Computed values

Ta2Ga5Co [C222] | r²SCAN | mean distance from Ga to its 12 nearest neighbours: 2.791 Å
Pt10GaSn [P-1] | r²SCAN | mean distance from Ga to its 12 nearest neighbours: 2.779 Å